Computed values

Task: estimate the Eliashberg theory (on r²SCAN's linear response, with PBEsol's spin-orbit correction) result for HfZr2TiN4 (P4/mmm) (spin-orbit: if heavy).
Answer: coherence length without defects in r2SCAN, with any correction for spin-orbit coupling 28 nm, spread of the superconducting gap over the Fermi surface in r2SCAN, with any correction for spin-orbit coupling 51 % and product of λ and the phonons' mean square energy in r2SCAN, with any correction for spin-orbit coupling 1155 meV²

Q: What does Eliashberg theory (on r²SCAN's linear response, with PBEsol's spin-orbit correction) give for Th3PaC4 (R-3m, rhombohedral) (spin-orbit: if heavy)?
A: The coherence length without defects in r2SCAN, with any correction for spin-orbit coupling is 129 nm, the spread of the superconducting gap over the Fermi surface in r2SCAN, with any correction for spin-orbit coupling is 18 % and the product of λ and the phonons' mean square energy in r2SCAN, with any correction for spin-orbit coupling is 592 meV².

Q: What does Eliashberg theory (on r²SCAN's linear response, with PBEsol's spin-orbit correction) give for Pd6Te5Se (P-62m, hexagonal) (spin-orbit: if heavy)?
A: The coherence length without defects in r2SCAN, with any correction for spin-orbit coupling is 81 nm, the spread of the superconducting gap over the Fermi surface in r2SCAN, with any correction for spin-orbit coupling is 30 % and the product of λ and the phonons' mean square energy in r2SCAN, with any correction for spin-orbit coupling is 96 meV².

Q: What does Eliashberg theory (on r²SCAN's linear response, with PBEsol's spin-orbit correction) give for Ge5Te6 (R-3m, rhombohedral)?
A: The coherence length without defects in r2SCAN, with any correction for spin-orbit coupling is 57 nm, the product of λ and the phonons' mean square energy in r2SCAN, with any correction for spin-orbit coupling is 92 meV² and the logarithmic mean energy of the phonons that couple is 7.4 meV.

Q: What does Eliashberg theory (on r²SCAN's linear response, with PBEsol's spin-orbit correction) give for Hf2Nb3Cu2 (I4/mmm) (spin-orbit: if heavy)?
A: The coherence length without defects in r2SCAN, with any correction for spin-orbit coupling is 45 nm, the spread of the superconducting gap over the Fermi surface in r2SCAN, with any correction for spin-orbit coupling is 66 % and the product of λ and the phonons' mean square energy in r2SCAN, with any correction for spin-orbit coupling is 228 meV².

Q: What does Eliashberg theory (on r²SCAN's linear response, with PBEsol's spin-orbit correction) give for Ti2NbTe6 (P-31m) (spin-orbit: if heavy)?
A: The coherence length without defects in r2SCAN, with any correction for spin-orbit coupling is 137 nm, the spread of the superconducting gap over the Fermi surface in r2SCAN, with any correction for spin-orbit coupling is 61 % and the product of λ and the phonons' mean square energy in r2SCAN, with any correction for spin-orbit coupling is 109 meV².

Task: estimate the Eliashberg theory (on r²SCAN's linear response, with PBEsol's spin-orbit correction) result for Nb2MoPb5Te2 (P4/mmm, tetragonal) (spin-orbit: if heavy).
Answer: coherence length without defects in r2SCAN, with any correction for spin-orbit coupling 41 nm, spread of the superconducting gap over the Fermi surface in r2SCAN, with any correction for spin-orbit coupling 94 %, product of λ and the phonons' mean square energy in r2SCAN, with any correction for spin-orbit coupling 113 meV² and thermodynamic critical field at 0 K 76 mT

Task: estimate the Eliashberg theory (on r²SCAN's linear response, with PBEsol's spin-orbit correction) result for Ca2YTe3 (P4/nmm, tetragonal) (spin-orbit: if heavy).
Answer: coherence length without defects in r2SCAN, with any correction for spin-orbit coupling 175 nm, spread of the superconducting gap over the Fermi surface in r2SCAN, with any correction for spin-orbit coupling 158 % and product of λ and the phonons' mean square energy in r2SCAN, with any correction for spin-orbit coupling 58 meV²

Task: estimate the Eliashberg theory (on r²SCAN's linear response, with PBEsol's spin-orbit correction) result for Rh2Te (I4/mmm, tetragonal) (spin-orbit: if heavy).
Answer: coherence length without defects in r2SCAN, with any correction for spin-orbit coupling 4184 nm, spread of the superconducting gap over the Fermi surface in r2SCAN, with any correction for spin-orbit coupling 262 % and product of λ and the phonons' mean square energy in r2SCAN, with any correction for spin-orbit coupling 66 meV²

Task: estimate the Eliashberg theory (on r²SCAN's linear response, with PBEsol's spin-orbit correction) result for TaNbN3 (R-3, rhombohedral) (spin-orbit: if heavy).
Answer: coherence length without defects in r2SCAN, with any correction for spin-orbit coupling 5 nm, spread of the superconducting gap over the Fermi surface in r2SCAN, with any correction for spin-orbit coupling 26 % and product of λ and the phonons' mean square energy in r2SCAN, with any correction for spin-orbit coupling 1744 meV²

Task: estimate the Eliashberg theory (on r²SCAN's linear response, with PBEsol's spin-orbit correction) result for Ta2VWRe4 (R-3m) (spin-orbit: if heavy).
Answer: coherence length without defects in r2SCAN, with any correction for spin-orbit coupling 732 nm and product of λ and the phonons' mean square energy 219 meV²

Q: What does Eliashberg theory (on r²SCAN's linear response, with PBEsol's spin-orbit correction) give for Sr2AlIrAsO3 (P4/nmm) (spin-orbit: if heavy)?
A: The coherence length without defects in r2SCAN, with any correction for spin-orbit coupling is 40 nm, the spread of the superconducting gap over the Fermi surface in r2SCAN, with any correction for spin-orbit coupling is 15 % and the product of λ and the phonons' mean square energy in r2SCAN, with any correction for spin-orbit coupling is 222 meV².

Task: estimate the Eliashberg theory (on r²SCAN's linear response, with PBEsol's spin-orbit correction) result for ordered Sn3Sb0.5As3.5 (R-3, rhombohedral) (spin-orbit: if heavy).
Answer: coherence length without defects in r2SCAN, with any correction for spin-orbit coupling 190 nm, spread of the superconducting gap over the Fermi surface in r2SCAN, with any correction for spin-orbit coupling 27 % and product of λ and the phonons' mean square energy in r2SCAN, with any correction for spin-orbit coupling 129 meV²

Q: What does Eliashberg theory (on r²SCAN's linear response, with PBEsol's spin-orbit correction) give for La4OsCI2 (P-3m1, trigonal) (spin-orbit: if heavy)?
A: The coherence length without defects in r2SCAN, with any correction for spin-orbit coupling is 219 nm and the product of λ and the phonons' mean square energy is 149 meV².

Q: What does Eliashberg theory (on r²SCAN's linear response, with PBEsol's spin-orbit correction) give for Sc2Pd4PbGe (P4/mmm, tetragonal) (spin-orbit: if heavy)?
A: The coherence length without defects in r2SCAN, with any correction for spin-orbit coupling is 96 nm, the spread of the superconducting gap over the Fermi surface in r2SCAN, with any correction for spin-orbit coupling is 49 % and the product of λ and the phonons' mean square energy in r2SCAN, with any correction for spin-orbit coupling is 82 meV².

Task: estimate the Eliashberg theory (on r²SCAN's linear response, with PBEsol's spin-orbit correction) result for CaY2Sn (P4/mmm, tetragonal) (spin-orbit: if heavy).
Answer: coherence length without defects in r2SCAN, with any correction for spin-orbit coupling 644 nm and product of λ and the phonons' mean square energy in r2SCAN, with any correction for spin-orbit coupling 79 meV²